First-principles data

- bulk anatase (I41/amd) TiO2: r2SCAN+rVV10 (remark: not checked against measurements; these methods wrongly put other TiO2 phases below rutile) excess energy over the rutile-type (P42/mnm) bulk crystal -4.3 meV per cation